Calculated properties

Q: What does one-shot HSE06 on r²SCAN+rVV10 orbitals and geometries give for a slab model of the orthorhombic Pca21 ZrO$_{2}$ (101) surface (free-standing, 8 cation layers) (polar along c, unpassivated, lateral cell optimized, areas and face polarities as cut) (remark: not checked against measurements; the film left that phase as it relaxed, and what it became depends on the search)?
A: The surface excess energy per unit area relative to the parent crystal, averaged over both sides is 1.684 J/m² and the relative energy ΔE referenced to monoclinic P21/c bulk is 549.5 meV per cation.

Task: estimate the HSE06-D3(BJ)//r²SCAN+rVV10 result for a neutral Al atom on Si's site in Cl-covered Si(001)-2×1 (2.36 nm² cell) (remark: r2SCAN+rVV10 missed its lab check; its electronic state is in doubt).
Answer: segregation energy to the first (top) atomic layer from the 9th (negative = energetically favored) -0.74 eV, ΔE(9→2), negative when favorable 0.00 eV, E$_{seg}$, 9th → 3rd layer, between dimer rows (negative if favorable) -0.19 eV, third-layer segregation energy under a dimer row, referenced to the ninth layer, negative if favourable 0.14 eV, segregation energy from layer 9 to layer 4 (between dimer rows), negative if favorable -0.12 eV and fourth-layer segregation energy under a dimer row, referenced to the ninth layer, negative if favourable 0.10 eV

Q: What does r2SCAN give for a Mn_Al substitutional defect at the Σ5 (310)[001] symmetric tilt GB in CuAl$_{2}$ (θ) (one solute per 0.91 nm² of GB, occupying the Al site that is most compressed) (remark: not checked against measurements)?
A: The E$_{seg}$ relative to a substitutional site in bulk CuAl$_{2}$ (negative if bound) is 0.08 eV.

Q: What does r2SCAN give for wurtzite AlN with Lu on 16.7% of the cation sites ((0001) film at -2% biaxial strain, one quasi-random Al40Lu8N48 cell, single domain) (remark: not checked against measurements)?
A: The piezoelectric stress constant e33 is 1.31 C/m², the piezoelectric stress constant e31 is -0.73 C/m², the piezoelectric stress constant e15 is -0.46 C/m² and the e31,f piezoelectric coefficient of a substrate-clamped film is -1.21 C/m².

Q: What does transition-state theory on RPBE with r²SCAN+rVV10's prefactor give for a single Cu adatom on one pseudomorphic layer of Ta grown on W(110) (remark: not checked against measurements; the added element's arrangement is assumed)?
A: The jump rate per path along the easiest diffusion direction at 25 °C is 7.6e+07 s⁻¹, the jump rate per path along the easiest diffusion direction at 100 °C is 5.2e+08 s⁻¹, the jump rate per path along the easiest diffusion direction at 250 °C is 4.7e+09 s⁻¹ and the jump rate per path along the easiest diffusion direction at 400 °C is 1.6e+10 s⁻¹.

Task: estimate the PBEsol result for a single Ru adatom on Cu(111) with Sb in a quarter of its top layer (remark: the same calculation in r2SCAN+rVV10 missed its lab check on metal adatoms; the adatom is metastable, as it's lower once it enters or rearranges the surface; the added element's arrangement is assumed).
Answer: adatom adsorption energy, E$_{ads}$ = E(slab+atom) − E(slab) − E(atom) -4.381 eV

Task: estimate the r²SCAN with semicore states result for an O atom (bonded to 2 Ga and 1 Zn at 1.82 to 2.02 Å) in amorphous In-Ga-Zn oxide (In:Ga:Zn = 2:1:3) (defect-free, quenched sample 1) (remark: such values missed their lab check; a learned potential made the glass).
Answer: ¹⁷O QCC (C_Q) 4.78 MHz

Task: estimate the LAK ΔSCF on r²SCAN geometries result for an O atom (neighbours Ga at 1.87 Å (which has 5 O), Ga at 1.88 Å (4 O), Ga at 1.94 Å (5 O); 2.79 Å from the defect) at an O vacancy holding one H (charge +1; as H on metal; the missing O was bonded to 3 Ga; nearest metals Ga at 1.8 Å, Ga at 2.0 Å, Ga at 2.3 Å, Ga at 3.1 Å and Ga at 3.2 Å) in am-Ga$_{2}$O$_{3}$ (remark: not checked against measurements; a learned potential made the glass; without the cell's charged background, about 0.2 eV higher per unit of positive charge).
Answer: O 1s core-level shift (CLS) from the mean O binding energy in the pristine film 0.53 eV

Task: estimate the r²SCAN-D4//ωB97X-D3(BJ) result for the gas-phase dissociative electron attachment e⁻ + Si(nBu)F2 → SiF2 + nBu⁻ (remark: not checked against measurements).
Answer: thermochemical onset at 0 K 1.96 eV

Q: What does RPBE-D3//r²SCAN+rVV10 give for Zr(NMe2)4 adsorbed on α-quartz SiO2(0001) with 9.7 geminal silanols per nm² (coverage 0.70 per nm², reacted: ZrC8H25N4 (with H from the surface, on O)) (remark: the same calculation in r2SCAN+rVV10 missed its lab check; other products may be lower)?
A: The reactive adsorption energy from the gas (negative if exothermic) is -1.91 eV.

Task: estimate the ωB97M-V//ωB97X-D3(BJ) result for the gas-phase ion-pair formation e⁻ + HfCp(NMe2)2 → HfCp(NMe2)⁺ (rearranged) + NMe2⁻ + e⁻ (remark: not checked against measurements).
Answer: thermochemical onset at 0 K 8.95 eV

Task: estimate the HSE06 on r²SCAN geometries result for an O atom (bonded to 2 In and 2 Zn at 1.89 to 2.16 Å) in amorphous indium gallium zinc oxide with an atomic ratio of In:Ga:Zn = 4:2:3 (no defects, quench #4) (remark: such values missed their lab check; a learned potential made the glass).
Answer: ¹⁷O QCC (C_Q) -2.45 MHz

Q: What does rev-vdW-DF2 give for a single Pt-for-Si substitution 3.0 Å under the mixed Co–Si termination of CoSi(100) (remark: this method missed its lab check on pure metals)?
A: The E$_{seg}$ (vs. equivalent site 4.4 Å deep, negative when this site is preferred) is -0.07 eV.

Q: What does transition-state theory on rev-vdW-DF2//r²SCAN+rVV10 give for the reaction Mo(NMe2)4 → C8H23MoN4* + H* (by C-H scission; Mo(NMe2)4 = tetrakis(dimethylamido)molybdenum) at a full inhibitor layer of aniline (bound by aniline → C6H6N* + ½ H2; 2.6 per nm²), less one molecule per cell, on bare Mo(110) (1.54 nm² cell, gas at 10 Pa) (remark: not checked against measurements; assumes that the H is carried off; its electronic state is in doubt; with estimated vibrations)?
A: The log10(net TOF / s⁻¹) at 150 °C, without competing reactions is -1.9, the log10(net TOF / s⁻¹) at 250 °C, without competing reactions is -2.5 and the log10(net TOF / s⁻¹) at 350 °C, without competing reactions is -3.0.

Task: estimate the rev-vdW-DF2//r²SCAN+rVV10 result for the reaction BH3(g) + H* → BH2* + H2(g) (exchange with a surface group; the two bonds swap partners) at a surface Si atom on hydrogen-passivated silicon (001) 2×1 surface with one buried P atom just under the reaction site (2.36 nm² surface cell) (remark: not checked against measurements; a higher saddle may lie on the way; a state may be no true minimum; the saddle covers only a later part of the step).
Answer: reverse reaction barrier relative to the adsorbed product state 0.14 eV

Q: What does r²SCAN+rVV10 give for the reaction Si-O + NH3 → Si-NH2 + H-O of one molecule with one Si-O bond in organosilicate glass (SiCOH) with CH3/Si = 1 (Si$_{22}$C$_{22}$O$_{33}$H$_{66}$ model) (one site selected for a low-lying transition state and product, d(Si–O) = 1.65 Å, ∠Si–O–Si = 128°, attacked Si with 3 O and 1 C neighbors, leaving O with 2 Si) (remark: barely checked against measurements; the glass is a bond-switching model; probably about 0.2 eV too low, to judge by coupled cluster on molecules)?
A: The barrier height ΔE‡ relative to the infinitely separated molecule and glass is 0.93 eV and the barrier to reaction from the molecule's energetically most favourable state beside the bond is 1.20 eV.

Task: estimate the r²SCAN with HSE06 band edges result for a Cl-on-P substitution ($\mathrm{Cl_{P}}$) in zinc-blende BP.
Answer: E$_{ZPL}$ (electron capture, initial charge +2) 1.27 eV

Q: What does harmonic transition-state theory on r²SCAN+rVV10//rev-vdW-DF2 give for the reaction Pt(CH2CHCH2)* → Pt* + CH2CHCH2* on Si-terminated PtSi(011) (axes b < a < c) (remark: the same calculation in rev-vdW-DF2 missed its lab check on barriers)?
A: The log10(k$_{f}$/s⁻¹) at 200 °C is 7.2, the log10(k$_{f}$/s⁻¹) at 300 °C is 8.1, the log10(k$_{f}$/s⁻¹) at 400 °C is 8.7 and the log10(k$_{rev}$/s⁻¹) at 300 °C, per site at unit coverages is 11.5.

Q: What does RPBE on r²SCAN+rVV10 geometries give for an Cr adatom on free-standing bicrystalline graphene with a pentagon-heptagon tilt boundary, θ = 21.8° (remark: the same calculation in r2SCAN+rVV10 missed its lab check)?
A: The E$_{b}$ at the lowest-energy site, relative to the free atom (positive = bound) is 0.22 eV, the transition-state energy for penetration relative to the free atom is 4.06 eV, the energy of the lowest-energy site referenced to the adatom on the pristine sheet is -0.27 eV and the saddle-point energy for permeation through the sheet, relative to an adatom on the pristine sheet is 4.02 eV.

Q: What does ωB97M-V/SMD//B3LYP-D4 give for the reaction of NH$_{3}$ with MoO$_{2}$(OH)–OMoO$_{2}$OH (model compound for MoO$_{3}$) that cleaves the Mo–O linkage in aqueous solution (1 M etchant, 3 more waters treated explicitly, bond from the metal to the incoming group forms first) (remark: this method missed its lab check; the vibrations don't confirm a saddle; includes the metal's uptake of water; the metal may hold too few waters; forms with a further bridge, which can be much lower, were left out)?
A: The electronic energy change from the isolated reactants to transition state 2 (Mo-O bond dissociation) is -76.5 kJ/mol.

Task: estimate the r²SCAN+rVV10 result for wurtzite GaN with Zn on 8.33% of the cation sites and Si on 8.33% of the cation sites ((0001) film at -2% biaxial strain, one quasi-random Ga40Zn4Si4N48 cell, single domain) (remark: this method missed its lab check).
Answer: piezoelectric strain coefficient d$_{33}$,f of a clamped thin film, normal to the film plane 1.19 pm/V

Task: estimate the r2SCAN result for a Ga atom (bonded to 5 O at 1.84 to 2.26 Å) in low-density a-InGaZnO$_{4}$ (ρ = 5.53 g/cm³) (no defects, quench #8) (remark: such values missed their lab check; a learned potential made the glass).
Answer: quadrupole interaction constant C_Q of the ⁷¹Ga nucleus -14.4 MHz and η$_{Q}$ 0.76

Q: What does optB88-vdW//r²SCAN+rVV10 give for tricarbonyl(trimethylenemethane)ruthenium adsorbed on a full inhibitor layer of HCOOH (bound by HCOOH → CHO2* + ½ H2; 7.6 per nm²), less one molecule per cell, on clean (0001) surface of ruthenium (1.57 nm² supercell) (remark: not checked against measurements; the inhibitors move aside, over an unknown barrier)?
A: The ΔE$_{ads}$ for the molecularly adsorbed state (negative = stable) is -0.78 eV.

Task: estimate the RPBE-D3//r²SCAN+rVV10 result for SiF$_{4}$ on am-Al$_{2}$O$_{3}$ with a surface OH concentration of 7.2×10¹⁴ cm⁻² (intact molecule, surface coverage 0.90 nm^-2) (remark: not checked against measurements; one small patch, and a learned potential made the glass; the surface is metastable, as it has a lower form; a bond of the surface opens).
Answer: adsorption energy (negative if bound) -0.70 eV

Q: What does B2GP-PLYP-D3(BJ)//ωB97X-D3(BJ) give for the gas-phase dissociative electron attachment e⁻ + AlCl2(NEt2) → AlCl2 + NEt2⁻ (remark: not checked against measurements)?
A: The thermochemical onset at 0 K is 3.32 eV.

Q: What does binary-encounter-Bethe (BEB) theory on Hartree-Fock orbitals with an ωB97M-V threshold give for gaseous SiF3(hfac) (name: trifluoro(hexafluoroacetylacetonato)silane) (remark: not checked against measurements)?
A: The maximum total EI cross section is 18.8 Å² and the electron energy E$_{max}$ at peak ionization cross section is 118 eV.

Task: estimate the r²SCAN on HSE06 geometries result for a P-on-N substitution ($\mathrm{P_{N}}$) in β-Si$_{3}$N$_{4}$ (charge +1, spin 1/2, on the N site with 3 Si at a mean 1.73 Å, about C3h symmetry, nucleus: Si with 4 N at 1.72 to 1.73 Å, 4.38 Å from the atom with the most spin, mean of 6 alike) (remark: this charge is never the stable one).
Answer: N↑ − N↓ in the atom's Voronoi cell 0.001 electrons

Q: What does rev-vdW-DF2//r²SCAN+rVV10 give for octafluorocyclobutane adsorbed on Si(100)-(2×1), with one OH and one H on each dimer, and every OH on the same side of the row (intact molecule, surface coverage 0.85 nm^-2) (remark: not checked against measurements)?
A: The adsorption energy (negative if bound) is -0.30 eV.

Q: What does B3LYP-D4/C-PCM give for the second intermediate in the aqueous cleavage of the Ge-O bond of GeF3-OSiH3 (a cluster model of SiGe's oxide) by H2O2 (keeping its O-O bond) (3 further explicit waters, etchant at 1 mol/L, associative path; at this point: adduct)?
A: The Ge(central)–O(leaving) bond length is 1.823 Å.

Task: estimate the r²SCAN+rVV10 result for Hf(NMe2)4 adsorbed on hydroxylated anatase TiO2(001), with 4.7 terminal OH per nm² (intact molecule, surface coverage 0.78 nm^-2) (remark: not checked against measurements; the real surface's reconstruction is left out; at best metastable, as a reacted form is lower in r2SCAN+rVV10).
Answer: adsorption energy (negative if bound) -2.13 eV

Q: What does B2GP-PLYP-D3(BJ)//ωB97X-D3(BJ) give for the gas-phase dissociative electron attachment e⁻ + SiF3(OEt) → SiF2(OEt)⁻ + F (remark: not checked against measurements)?
A: The thermochemical onset at 0 K is 5.04 eV.

Task: estimate the PBE0-D3(BJ)/SMD//B3LYP-D4 result for the Zr(OH)$_{3}$-OSi(OH)$_{3}$ + HF$_{2}$⁻ reaction in water (Zr–O bond breaking, Zr silicate cluster model) (1 M etchant, 3 more waters treated explicitly, bond from the metal to the incoming group forms first) (remark: this method missed its lab check; includes the metal's uptake of water; the metal may hold too few waters; forms with a further bridge, which can be much lower, were left out).
Answer: complexation free energy at 25 °C (reactant complex minus separated reactants) -35.3 kJ/mol, Gibbs free energy of the first transition state (Zr-F bond formation) relative to the separated reactants at 25 °C -1.6 kJ/mol, ΔG for forming the first intermediate, with the bond unbroken and a new non-water ligand on the metal, from the separate reactants at 25 °C -72.2 kJ/mol, ΔG‡(TS2) with respect to the separated reactants for Zr–F bond formation at 25 °C -38.0 kJ/mol, ΔG(IM2) relative to isolated reactants (bond unbroken, new metal-bound group other than H₂O, T = 25 °C) -93.3 kJ/mol and ΔG(TS3, 2 H transfers) vs. separated reactants at 25 °C -58.3 kJ/mol